DFT results

We ran r²SCAN on Mg6Ni (P-1) and found that its field gradient Vzz (Ni) is -0.65 ×10²¹ V/m², its field gradient's asymmetry (Ni) is 0.28, its quadrupole coupling size (Ni) is 2.55 MHz and its highest NQR line (Ni) is 1.29 MHz. We ran r²SCAN on Ba₇Rh(BO₃)₆ (R3̄, #148) and found that its field gradient Vzz (Rh) is -18.2 ×10²¹ V/m², its field gradient's asymmetry (Rh) is 0.47, its field gradient Vzz (B) is 2.56 ×10²¹ V/m², its field gradient's asymmetry (B) is 0.30, its quadrupole coupling size (B) is 2.51 MHz and its highest NQR line (B) is 1.27 MHz. When sodium cyanide phase III is calculated with r²SCAN, the field gradient Vzz (N) is -8.71 ×10²¹ V/m², the field gradient's asymmetry (N) is 0.09, the quadrupole coupling size (N) is 4.30 MHz and the highest NQR line (N) is 3.32 MHz. When Ca2YbRuO6 (P21/c) is calculated with r²SCAN, the field gradient Vzz (Ca) is -2.42 ×10²¹ V/m², the field gradient's asymmetry (Ca) is 0.45, the quadrupole coupling size (Ca) is 2.38 MHz, the highest NQR line (Ca) is 0.500 MHz, the field gradient Vzz (Ru) is -1.23 ×10²¹ V/m² and the field gradient's asymmetry (Ru) is 0.57. When Cs₂CeHo₂S₆ (C2/m, #12) is calculated with r2SCAN+rVV10, the field gradient Vzz (Cs) is -13.5 ×10²¹ V/m², the field gradient's asymmetry (Cs) is 0.02, the quadrupole coupling size (Cs) is 1.12 MHz, the highest NQR line (Cs) is 0.239 MHz, the field gradient Vzz (Ce) is 7.57 ×10²¹ V/m² and the field gradient's asymmetry (Ce) is 0.02. When PbPaWO₆ (P3̄1c, #163) is calculated with r²SCAN, the field gradient Vzz (Pb) is -0.21 ×10²¹ V/m², the field gradient's asymmetry (Pb) is 0.00, the field gradient Vzz (W) is -18.4 ×10²¹ V/m², the field gradient's asymmetry (W) is 0.00, the field gradient Vzz (O) is 2.65 ×10²¹ V/m² and the field gradient's asymmetry (O) is 0.45. We ran r²SCAN on MgTi₂MnIr₂Ga₂ (P4̄m2, #115) and found that its field gradient Vzz (Ga) is 1.03 ×10²¹ V/m², its field gradient's asymmetry (Ga) is 0.88, its quadrupole coupling size (Ga) is 4.26 MHz and its highest NQR line (Ga) is 2.39 MHz. When CaC2-III (C2/m) is calculated with r²SCAN, the field gradient Vzz (Ca) is 1.48 ×10²¹ V/m², the field gradient's asymmetry (Ca) is 0.91, the quadrupole coupling size (Ca) is 1.46 MHz and the highest NQR line (Ca) is 0.285 MHz. We ran r²SCAN on La4Y3In4 (Immm) and found that its field gradient Vzz (La) is -18.7 ×10²¹ V/m², its field gradient's asymmetry (La) is 0.23, its quadrupole coupling size (La) is 93.3 MHz and its highest NQR line (La) is 19.9 MHz. We ran r²SCAN on ZrTiSnC (P6₃mc, #186) and found that its field gradient Vzz (Zr) is 4.42 ×10²¹ V/m², its field gradient's asymmetry (Zr) is 0.00, its quadrupole coupling size (Zr) is 18.8 MHz, its highest NQR line (Zr) is 5.64 MHz, its field gradient Vzz (Ti) is 1.62 ×10²¹ V/m² and its field gradient's asymmetry (Ti) is 0.00. When Cs₃TlW₂S₈ (P3̄m1, #164) is calculated with r2SCAN+rVV10, the field gradient Vzz (Tl) is -4.79 ×10²¹ V/m², the field gradient's asymmetry (Tl) is 0.00, the field gradient Vzz (W) is -5.69 ×10²¹ V/m² and the field gradient's asymmetry (W) is 0.00. When RbYCdCl₆ (P3̄1c, #163) is calculated with r2SCAN+rVV10, the field gradient Vzz (Cd) is -0.24 ×10²¹ V/m², the field gradient's asymmetry (Cd) is 0.00, the field gradient Vzz (Cl) is -5.09 ×10²¹ V/m², the field gradient's asymmetry (Cl) is 0.79, the quadrupole coupling size (Cl) is 10.1 MHz and the highest NQR line (Cl) is 5.53 MHz. When Y2Pt3GaSi4 (P-4m2) is calculated with r²SCAN, the field gradient Vzz (Y) is 4.04 ×10²¹ V/m², the field gradient's asymmetry (Y) is 0.36, the field gradient Vzz (Ga) is -7.28 ×10²¹ V/m², the field gradient's asymmetry (Ga) is 0.00, the quadrupole coupling size (Ga) is 30.1 MHz and the highest NQR line (Ga) is 15.0 MHz. We ran r²SCAN on LaYGa₂Al₂ (P3̄m1, #164) and found that its field gradient Vzz (La) is 3.29 ×10²¹ V/m², its field gradient's asymmetry (La) is 0.00, its quadrupole coupling size (La) is 16.4 MHz, its highest NQR line (La) is 3.51 MHz, its field gradient Vzz (Y) is 0.21 ×10²¹ V/m² and its field gradient's asymmetry (Y) is 0.00. We ran r²SCAN on Mg₅PdIn₄ (P4/mmm, #123) and found that its field gradient Vzz (Pd) is 3.80 ×10²¹ V/m², its field gradient's asymmetry (Pd) is 0.00, its quadrupole coupling size (Pd) is 60.7 MHz and its highest NQR line (Pd) is 18.2 MHz. We ran r²SCAN on Na6O(SO4)2 (Fm-3m) and found that its field gradient Vzz (Na) is -1.03 ×10²¹ V/m², its field gradient's asymmetry (Na) is 0.00, its quadrupole coupling size (Na) is 2.58 MHz, its highest NQR line (Na) is 1.29 MHz and its field gradient Vzz (S) is 0.00 ×10²¹ V/m². When NiPd₁₄Zn (Amm2, #38) is calculated with r²SCAN, the field gradient Vzz (Ni) is -3.00 ×10²¹ V/m², the field gradient's asymmetry (Ni) is 0.07, the quadrupole coupling size (Ni) is 11.8 MHz, the highest NQR line (Ni) is 5.89 MHz, the field gradient Vzz (Zn) is -1.74 ×10²¹ V/m² and the field gradient's asymmetry (Zn) is 0.49. When LaZn11Al (C2/m) is calculated with r²SCAN, the field gradient Vzz (La) is 2.44 ×10²¹ V/m², the field gradient's asymmetry (La) is 0.32, the quadrupole coupling size (La) is 12.1 MHz, the highest NQR line (La) is 2.57 MHz, the field gradient Vzz (Al) is -0.87 ×10²¹ V/m² and the field gradient's asymmetry (Al) is 0.56. We ran r2SCAN+rVV10 on PdSeS (P2₁2₁2₁, #19) and found that its field gradient Vzz (Se) is 40.1 ×10²¹ V/m², its field gradient's asymmetry (Se) is 0.41, its field gradient Vzz (S) is 17.1 ×10²¹ V/m², its field gradient's asymmetry (S) is 0.58, its quadrupole coupling size (S) is 28.8 MHz and its highest NQR line (S) is 15.2 MHz. When BaSrNiCu (R3m, #160) is calculated with r2SCAN+rVV10, the field gradient Vzz (Ba) is -8.29 ×10²¹ V/m², the field gradient's asymmetry (Ba) is 0.00, the quadrupole coupling size (Ba) is 47.3 MHz, the highest NQR line (Ba) is 23.7 MHz, the field gradient Vzz (Sr) is -1.66 ×10²¹ V/m² and the field gradient's asymmetry (Sr) is 0.00. We ran r²SCAN on Y2RuSi2 (C2/m) and found that its field gradient Vzz (Ru) is -4.26 ×10²¹ V/m², its field gradient's asymmetry (Ru) is 0.93, its quadrupole coupling size (Ru) is 47.4 MHz and its highest NQR line (Ru) is 12.7 MHz. When Ti₈CuSb₂ (C2/m, #12) is calculated with r²SCAN, the field gradient Vzz (Cu) is -5.49 ×10²¹ V/m², the field gradient's asymmetry (Cu) is 0.53, the quadrupole coupling size (Cu) is 29.2 MHz, the highest NQR line (Cu) is 15.3 MHz, the field gradient Vzz (Sb) is -4.19 ×10²¹ V/m² and the field gradient's asymmetry (Sb) is 0.95. When PdVS₂ (R3m, #160) is calculated with r²SCAN, the field gradient Vzz (V) is -1.15 ×10²¹ V/m², the field gradient's asymmetry (V) is 0.00, the quadrupole coupling size (V) is 1.45 MHz and the highest NQR line (V) is 0.310 MHz. We ran r²SCAN on Ba₂Au₃Zn₄Bi (P4̄m2, #115) and found that its field gradient Vzz (Ba) is 1.94 ×10²¹ V/m², its field gradient's asymmetry (Ba) is 0.07, its quadrupole coupling size (Ba) is 11.1 MHz, its highest NQR line (Ba) is 5.54 MHz, its field gradient Vzz (Bi) is -56.7 ×10²¹ V/m² and its field gradient's asymmetry (Bi) is 0.00.